DFT results

With r²SCAN, we obtain for AlH3 (No. 167) (ε_biax = -0.8% in the (0001) plane) a lowest Γ-point phonon frequency excluding acoustic modes (imaginary reported as negative) of 329.9 cm^-1. Calculations on Sc3Ga2AlN6 (No. 8) (ε_biax = +1.6% in the (100) plane) with GGA-PBE yield a lowest Γ-point phonon frequency excluding acoustic modes (imaginary reported as negative) of 109.0 cm^-1, a direction-averaged optical dielectric constant of 6.409 and a static refractive index n(0) averaged over directions of 2.532. Calculations on In3P2As (P3m1) with GGA-PBE yield a lowest Γ-point phonon frequency excluding acoustic modes (imaginary reported as negative) of 41.82 cm^-1. With PET-MAD-S 1.6 (machine-learned potential), we obtain for TiTaMoSi6 (P2) a lowest Γ-point phonon frequency excluding acoustic modes (imaginary reported as negative) of 151.9 cm^-1. With GGA-PBE, we obtain for Ag3CuSn4 (No. 164) a lowest Γ-point phonon frequency excluding acoustic modes (imaginary reported as negative) of 46.13 cm^-1. Calculations on MgZnO2 (P3m1) (-2% uniaxial strain along [0001]) with GGA-PBEsol yield a lowest Γ-point phonon frequency excluding acoustic modes (imaginary reported as negative) of 134.1 cm^-1. Calculations on IrSi (No. 198) with GGA-PBEsol yield a lowest Γ-point phonon frequency excluding acoustic modes (imaginary reported as negative) of 117.4 cm^-1. Calculations on epsilon-TiH2 (No. 139) (ε_biax = -1.6% in the (001) plane) with GGA-PBEsol yield a lowest Γ-point phonon frequency excluding acoustic modes (imaginary reported as negative) of 1160 cm^-1. Calculations on SnHfO4 (F-43m) with DFT-LDA yield a lowest Γ-point phonon frequency excluding acoustic modes (imaginary reported as negative) of 15.33 cm^-1, a direction-averaged optical dielectric constant of 2.313, a static refractive index n(0) averaged over directions of 1.521 and a birefringence Δn (n_e − n_o) of 0.000. With GGA-PBE, we obtain for Si-XII (ε_biax = +2% in the (0001) plane) a lowest Γ-point phonon frequency excluding acoustic modes (imaginary reported as negative) of 137.7 cm^-1. Calculations on TaZrSi2 (No. 166) with MACE-MPA-0 (machine-learned potential) yield a lowest Γ-point phonon frequency excluding acoustic modes (imaginary reported as negative) of 133.8 cm^-1. Calculations on MgZn2S2Se (No. 156) (ε_biax = -3% in the (0001) plane) with GGA-PBE yield a lowest Γ-point phonon frequency excluding acoustic modes (imaginary reported as negative) of 52.82 cm^-1, a direction-averaged optical dielectric constant of 5.621 and a static refractive index n(0) averaged over directions of 2.371.